| compound | space group | case | method | remark | result |
|---|---|---|---|---|---|
| an O vacancy with added H near the interface of Al2O3 on 4H-SiC(0001) | - | 0.8 Å into the amorphous Al2O3 from interface 1, the Si face, (0001), of 4H-SiC against Al2O3 | HSE06 | one site in one model | total spin magnetisation in charge state 0 1 Bohr magnetons; H–Al bond length, the shortest bond of the H atom, in charge state 0 1.709 angstrom; intrinsic atomic orbital (IAO) partial charge of H in charge state 0 -0.19 e; Hirshfeld spin moment of the Si atom carrying the most spin, charge state 0 0.33 Bohr magnetons |
| Al3As4In | P-43m, No. 215 | substitutional Cr impurity at the In site, atomically ordered alloy | r2SCAN with HSE06 band edges | this method missed its lab check | most positive thermodynamically stable charge state 1 e |
| Ni2Al3 | P-3m1 | La migration by the vacancy mechanism, on Ni's site, paired with a vacancy of Ni | r²SCAN | in the lowest pair an atom of Al has filled the Ni vacancy and left its own site empty | La magnetic moment in the lowest-energy configuration 0 Bohr magnetons; ΔV_rel (ground state) 18.1 Å^3; shortest La-Al distance in the lowest-energy state 2.96 angstrom; shortest La-Ni distance in the lowest-energy state 3.08 angstrom |
| ZnO (zinc oxide) | - | complex of a substitutional Al impurity at the Zn site and a substitutional Ag impurity at the Zn site, lowest formation energy configuration for each q | DD-r2SCAN | not checked against measurements | ε(+/0) − E_v 1.15 eV; pressure coefficient of the energy separation from the VBM up to the (+1/0) level -1 meV/GPa; pressure dependence of the (+1/0) level depth below E_C, d(E_C − E_T)/dP 16 meV/GPa |
| gas-phase abstraction reaction of RuH2(PF3)4 with CH3 to give RuH(PF3)4 and CH4 | - | - | ωB97X-D3(BJ) | - | length of the reacting Ru–H bond in the first reactant 1.63 angstrom; Mayer bond order in reactant 1 of the Ru–H bond involved in the reaction 0.80; q(Ru) (Hirshfeld, reactant 1) -0.03 e |
| GaN (gallium nitride) | - | substitutional Ag impurity at the Ga site, charge 0, spin 1, about Cs symmetry, nucleus: N with 3 Ga at 1.89 to 1.92 Å and 1 Ag at 2.13 Å, 3.49 Å from the atom with the most spin, mean of 2 alike | HSE06 | - | a_iso(¹⁴N) 4.94 MHz; ¹⁴N dipolar HFCC A_dip (A∥ = A_iso + 2A_dip) 3.93 MHz; e²Qq/h (¹⁴N) -0.82 MHz; electric field gradient asymmetry parameter 0.73; Voronoi atomic spin population ρ 0.180 electrons; N_s↑ − N_s↓ in the atom's PAW sphere 0.005 electrons |
| 4H-SiC (P63mc) doped with magnesium to 1.3×10²¹ cm⁻³ (2.78% of the carbon sites) | - | periodic array of neutral dopants, site beside 4 Si (quasi-cubic), at the undoped r2SCAN lattice, site symmetry 1, no spin-orbit coupling | r²SCAN | not checked against measurements; another form is close in energy, and other methods may prefer it | valence-band velocity renormalisation factor relative to the pristine band, unfolded, at one hole per dopant 0.93; surviving spectral weight of the unfolded band (VB, at the energy for 1 hole/dopant) 84 %; percentage of valence-band character on Mg at the hole Fermi level for one hole per dopant 0.2 %; undoped-host share of the valence band on the replaced atom at the Fermi level for one hole per dopant 2.0 % |
| C_N near the Al2O3/GaN(0001) interface | - | 1.5 Å inside GaN from interface 1, Al2O3/GaN on the (0001) Ga face | HISS | one site in one model; a metastable level in HSE06; includes a wider rearrangement of the stack; the same calculation in HSE06 missed its lab check | +2/+1 CTL relative to the GaN VBM 1.69 eV |
| N2O* dissociation to N2* + O* on C6H6/Mo(110) with 1.7 C6H6 species/nm² | - | lateral cell area: 1.75 nm² | RPBE//rev-vdW-DF2 | not checked against measurements; an adsorbed state may be short-lived; it may split as it lands | energy of reaction with all species adsorbed separately -3.21 eV |
| reaction Rh(C2H4)2(acac)* → Rh(C2H4)(acac)* + C2H4* on Rh(111) precovered with 10.2 H per nm² | - | 1.57 nm² cell, acac: acetylacetonate | r2SCAN+rVV10//rev-vdW-DF2 | the same calculation in rev-vdW-DF2 missed its lab check on clean surfaces' barriers; DFT didn't follow the whole path; the slab's lower magnetic state isn't used | activation barrier relative to the adsorbed reactant 0.64 eV; apparent activation energy relative to the gas-phase reactant -2.11 eV |
| amorphous In-Ga oxide (In:Ga = 2:1) | - | O atom (bonded to 2 In and 2 Ga; 3.95 Å from the defect) at an O vacancy (charge 0; the missing O was bonded to 1 In and 2 Ga; nearest metals Ga at 1.5 Å, In at 2.1 Å, Ga at 2.1 Å, In at 3.0 Å and In at 3.5 Å) | r²SCAN | not checked against measurements; a learned potential made the glass; with the core hole its sign may differ | initial-state O 1s binding energy relative to the average for oxygen in the defect-free film 0.09 eV; initial-state O 1s core-level shift (CLS) from the same atom's binding energy in the pristine structure 0.05 eV |
| OH-terminated m-HfO2(-111) (terminal OH: 2.3 nm⁻², bridging OH: 2.3 nm⁻²) | - | surface Hf atom (bonded to 6 O, and to Cl of the adsorbate; 1.5 Å below the adsorbate-free surface's top heavy atom; one of 2 alike) beside reacted SiMeCl3 (split into CH3Cl2Si (on Hf and O) and Cl (on Hf)), areal coverage of 0.76 per square nanometer | PBEsol ΔSCF on r2SCAN+rVV10 geometries | its lab check passed, but had no case like this; other products may be lower; less sure for a transition metal in a compound | ΔBE(Hf 4f7/2) vs. the substrate peak 0.08 eV |